DFT results

Calculations on a substitutional H impurity at the F site in β-yttrium(III) fluoride (Wyckoff site 8d, coordinated by 3 Y and 8 F at an average distance of 2.55 Å) with DD-RSH-CAM yield a closest hydrogen–yttrium distance, charge state -3 of 2.07 Å, an off-centre displacement of the H atom at charge -3 of 0.94 Å, a closest hydrogen–yttrium distance, charge state -4 of 2.08 Å and an off-centre displacement of the H atom at charge -4 of 0.95 Å.